DFT results

| Crystal | Space group | Case | Theory | Remark | Result |
|---|---|---|---|---|---|
| the reaction Mo(CH2CHCH2)Cp(CO)2* → Mo(CH2CHCH2)(CO)2* + (Cp)* on Mo(110) precovered with 2.9 CH2CHCH2 per nm² | - | 1.75 nm² cell | harmonic transition-state theory on RPBE//rev-vdW-DF2 | the layer rearranges into a higher form than its reference, and a lower one may exist; the search may have missed a lower arrangement of the layer; a lower path may have been missed; only an estimate, as no saddle converged; may be too fast, as any rise to the separated fragments isn't counted; DFT didn't follow the whole path | log10 γ (reaction probability per gas-phase collision with the surface, no blocking by the layer, 300 °C) -32.3 |
| amorphous In-Ga-Zn oxide (In:Ga:Zn = 2:2:1) | - | O atom (bonded to 2 In and 1 Ga at 1.82 to 2.11 Å), defect-free, quenched sample 6 | r²SCAN with semicore states | such values missed their lab check; a learned potential made the glass | ¹⁷O C_Q 4.96 MHz |
| non-crystalline In–Ga–Zn oxide with [In]:[Ga]:[Zn] = 1:3:2 | - | O atom (neighbours Ga at 1.83 Å (which has 3 O), Ga at 1.94 Å (4 O), Zn at 2.07 Å (4 O); 1.97 Å from the defect) at an O vacancy holding one H (charge +1; as H on metal; the missing O was bonded to 3 Ga; nearest metals Ga at 1.7 Å, Ga at 1.9 Å, Ga at 2.0 Å, Zn at 3.5 Å and Zn at 3.5 Å) | HSE06 on r²SCAN geometries | such values missed their lab check; a learned potential made the glass | ¹⁷O C_Q 6.61 MHz; asymmetry parameter of the nuclear quadrupole interaction 0.30 |
| HfO2 | Pca21 | vacancy of O, charge -1, spin 1/2, on the O site with 4 Hf at a mean 2.18 Å, about C1 symmetry, nucleus: Hf with 6 O at 2.04 to 2.23 Å, 3.38 Å from the atom with the most spin | HSE06 | hardly checked against measurements for such a metal; the electron may be partly the host's own; the orbital term is left out, and may be large; the isotropic part lacks core polarization | ¹⁷⁷Hf isotropic hyperfine parameter a$_{iso}$ 74.2 MHz; dipolar ¹⁷⁷Hf hyperfine coupling constant T (A∥ = a$_{iso}$ + 2T) 5.56 MHz |
| Si(111), with one CH3 on each top Si atom | - | recoil ejection of Si from the surface, kick along the outward normal to the Si atom, which has 4 Si-Si bonds to the surface and lies 3.09 Å below the highest atom, 1.15 nm² cell at 0 K | r2SCAN | on a coarse k-mesh that may miss the band edges | calculated energy gap of the slab prior to the recoil event 1.42 eV |
| SiH$_2$N(C(CH$_3$)(NCH$_3$))(CH$_3$) on a (10-15)-oriented Ru surface | - | - | rev-vdW-DF2 | this method missed its lab check; some starts fell apart, so it may be short-lived | energy of formation from CH$_4$(g), NH$_3$(g), SiH$_4$(g) and H$_2$(g) -0.07 eV |
| low-density amorphous InGaZnO$_4$ (5.53 g/cm³) | - | O atom (bonded to 1 In and 2 Ga; 2.95 Å from the defect) at interstitial H (charge -1; as H on metal; nearest metals Ga at 1.6 Å, Zn at 1.7 Å, Ga at 3.1 Å, Ga at 3.1 Å and Ga at 3.1 Å) | HSE06 on r²SCAN geometries | such values missed their lab check; a learned potential made the glass; usually not the lowest form at this charge | ¹⁷O C_Q 6.11 MHz |
| clean (111) surface of platinum in comparison with amorphous SiO$_2$ bearing 4.1 OH per square nanometer | - | initial uptake of tricarbonyl(trimethylenemethane)ruthenium after the inhibitor (dimethylamino)trimethylsilane (100 Pa; a full layer wherever it stays), precursor at 10 Pa | transition-state theory on rev-vdW-DF2//r²SCAN+rVV10 (no better than guessing on published processes) | this method missed its lab check on sticking probabilities; first steps on ideal surfaces, not a film's selectivity; one patch of a glass that a learned potential made; the limits are for a further step that takes 1 s or no time; the reference surface relaxed to a lower form; the slab has a lower form; this approach missed its lab check on selectivity; uptake on Pt(111) is rough; uptake on SiO2 is rough | lower bound on the orders of magnitude by which uptake is faster on Pt(111) than on SiO$_2$ at 150 °C 22.0; lower bound on the orders of magnitude by which uptake is faster on Pt(111) than on SiO$_2$ at 250 °C 17.8; maximum log10 ratio of uptake rates, Pt(111) over SiO$_2$, at 150 °C (upper bound) 27.2; maximum log10 ratio of uptake rates, Pt(111) over SiO$_2$, at 250 °C (upper bound) 23.3 |
| amorphous Al2O3 on amorphous InGaZn4O7 | - | Zn atom (bonded to 3 O at 1.98 to 2.12 Å and 1 C at 2.00 Å; bonded to the added C; 3.6 Å into the amorphous InGaZn4O7 from the interface) at C on O's site with added H (charge -1; 1.6 Å into the amorphous InGaZn4O7 from the interface) in a stack | PBEsol ΔSCF on HSE06 geometries | atoms' shifts narrowly missed their lab check; one small model of the interface; a lower structure may be missing | Zn 2p CLS vs. the same atom with the defect absent -0.40 eV; initial-state contribution to the Zn 2p core-level shift relative to the same atom without the defect -0.03 eV; final-state (screening) contribution to the Zn 2p binding energy shift relative to the same atom in the defect-free structure -0.37 eV |
| non-crystalline In–Ga–Zn oxide with [In]:[Ga]:[Zn] = 2:1:3 | - | In atom (bonded to 5 O; 2.67 Å from the defect) at an O vacancy holding two H (charge +2; as one H on metal and a hydroxyl; the missing O was bonded to 1 In and 2 Zn; nearest metals Zn at 1.9 Å, In at 2.2 Å, Zn at 2.4 Å, In at 3.1 Å and Zn at 3.6 Å) | HSE06 on r²SCAN geometries | such values missed their lab check, which had only other elements; a learned potential made the glass | ¹¹⁵In NMR quadrupolar coupling parameter C_Q 205 MHz |
| polar orthorhombic (Pca21) ZrO$_2$ with Y on 6.25% of the cation sites and compensating vacancies on 1.56% of the O sites | - | (111) film at -1% biaxial strain, one quasi-random Zr30Y2O63 cell | r²SCAN+rVV10 | - | average Bader charge per Y atom 2.24 e; average Bader charge per Zr atom 2.69 e; average Bader charge per O atom -1.35 e |
| a-MoO$_3$ surface (4.1 OH nm⁻²) representing the native oxide of molybdenum | - | reaction Ru(C6H6)(chd) → C12H13Ru* + H* (by C-H scission; Ru(C6H6)(chd) = (benzene)(1,3-cyclohexadiene)ruthenium), 1.46 nm² cell | r²SCAN+rVV10 | its electronic state is in doubt; one patch of a glass that a learned potential made | partial charge of the reacting C atom at the transition state from Bader analysis 0.33 e; partial charge of the reacting H atom at the transition state from Bader analysis 0.40 e |
| AlN(0001), with NH2 on three in four of the top Al atoms and NH3 on the rest, carrying the product of N-H* + MoOCl4 → N-MoOCl3* + HCl | - | reaction MoOCl3* + H2 → MoHOCl2* + HCl, 1.00 nm² cell, gas at 10 Pa | transition-state theory on r²SCAN+rVV10 | not checked against measurements; the polar slab has an unscreened field; the precursor's own reaction is doubtful; the reference surface relaxed to a lower form | Arrhenius activation energy of the reaction from the adsorbed state at 250 °C 0.89 eV; log10 of the forward prefactor in s⁻¹ at 250 °C, with the adsorbed state as the initial state 10.1; base-10 logarithm of the unimolecular rate constant from the adsorbed state in s⁻¹ at 250 °C 1.5; log10 of the rate constant of the reverse reaction in s⁻¹ at 250 °C 11.9; Arrhenius activation energy for product desorption into the gas phase at 250 °C 0.54 eV; lg(A/s⁻¹), desorption of the gaseous product, T = 250 °C 15.3 |
| polar orthorhombic (Pca21) HfO$_2$ with Y on 12.5% of the cation sites and compensating vacancies on 3.12% of the O sites | - | (001) film at 0% biaxial strain, one quasi-random Hf28Y4O62 cell | r²SCAN+rVV10 | not checked against measurements | lattice parameter a 5.244 angstrom; unit-cell parameter b 5.057 angstrom; cell length c 5.110 angstrom |
| gas-phase reaction Rh(thd)(C2H4)2 + H2 → RhH(C2H4)2 + Hthd | - | thd: 2,2,6,6-tetramethyl-3,5-heptanedionato | transition-state theory on PBE0-D3(BJ) | not checked against measurements; the saddle lies below the separated products; oxidative addition wasn't searched | common logarithm of the pseudo-unimolecular rate constant in s⁻¹ at 200 °C with the co-reactant at 100 Pa -7.1; common logarithm of the pseudo-unimolecular rate constant in s⁻¹ at 300 °C with the co-reactant at 100 Pa -5.1; common logarithm of the pseudo-unimolecular rate constant in s⁻¹ at 400 °C with the co-reactant at 100 Pa -3.6 |
| hydrolytic Si–O cleavage facilitated by aqueous H$_2$PO$_4$⁻ in a Si(OSiH$_3$)F$_2$-OSiH$_3$ cluster representing SiO$_2$ | - | 3 further explicit waters, etchant at 1 mol/L, associative path | ωB97M-V/C-PCM//B3LYP-D4 | this method missed its lab check | overall free-energy barrier ΔG‡ (25 °C, largest climb from the reactants or any earlier minimum) 38.0 kJ mol⁻¹; log10 of the Eyring rate constant per bond (s⁻¹) at 25 °C and 1 M etchant 6.1 |
| near-interfacial O_i defect in an a-HfO$_2$/a-InGaZnO$_4$ stack | - | 3.9 Å into the amorphous HfO2 from interface 1, bonded to 3 Hf + 1 O at charge +2, bonded to 3 Hf at charge -2 | HSE06 | one site in one model; shallow levels aren't counted; includes a wider rearrangement of the stack; the defect moves or rebonds away from this site; its depth differs with its charge | preferred charge state for a Fermi level at the valence band top of amorphous InGaZnO$_4$ 2 e; thermodynamically stable charge state for E$_F$ at the a-InGaZnO$_4$ CBM -2 e |
| TiF$_4$ adsorbed on the clean Co(0001) surface | - | coverage 1.19 per nm², intact | rev-vdW-DF2 | - | shortest Ti-Co bond length between adsorbate and surface 2.37 angstrom |
| InP (indium(III) phosphide) | P6$_3$mc | (0001) intrinsic stacking fault with ...ABABCBCB... stacking | PBEsol on r²SCAN geometries | not checked against measurements | fault energy per unit area -11.5 mJ/m² |
| Al-doped HfO$_2$/SiO$_2$ dielectric stack on the (001) surface of silicon | - | O atom (bonded to 1 Si at 1.63 Å and 2 Hf at 2.20 to 2.24 Å; 0.6 Å into the amorphous SiO2 from the SiO2/HfO2 interface nearest the channel's lower face) in a stack | HSE06 ΔSCF | atoms' shifts narrowly missed their lab check; one small model of the interface | shift in oxygen 1s binding energy from the average for atoms inside the amorphous SiO$_2$ layer atop the channel -0.28 eV |
| fluorinated α-Al$_2$O$_3$(0001) with 15.3×10¹⁴ F/cm² | - | ligand transfer F* + SiCl3(CH3) → Cl* + SiFCl2(CH3), which hands Cl to a top Al atom (originally bonded to 3 O and 3 F), 1.37 nm² cell | ωB97M-V//r²SCAN+rVV10 | not checked against measurements | pre-reaction adsorption energy, negative for a bound state -0.36 eV; reaction energy ΔE = E(separated products) − E(separated reactants), lowest-energy surface structure found 0.57 eV |
| gas-phase DI channel e⁻ + CFCl$_2$Br → 2e⁻ + CFClBr⁺ + Cl | - | - | r²SCAN-D4//ωB97X-D3(BJ) | - | 0 K thermochemical limit for the reaction 11.15 eV |
| (100) surface of copper carrying 3.9 Cl per nm² on the terrace | - | etch step *CuCl + *Cl → CuCl2(g) (the Cu is an adatom, and takes Cl from the terrace), 1.01 nm² cell | transition-state theory on RPBE//r²SCAN+rVV10 | not checked against measurements; a higher saddle may lie on the way; the products lie above the transition state | base-10 logarithm of the rate constant over the barrier, in s⁻¹, at 25 °C 11.7 |
| non-crystalline In–Ga–Zn oxide with [In]:[Ga]:[Zn] = 1:2:1 | - | Ga atom (bonded to 4 O at 1.82 to 1.87 Å), defect-free, quenched sample 1 | r2SCAN | such values missed their lab check; a learned potential made the glass; the sign means little, as η is near 1 | ⁷¹Ga NMR quadrupolar coupling parameter C_Q -13.4 MHz; asymmetry parameter of the nuclear quadrupole interaction 0.99 |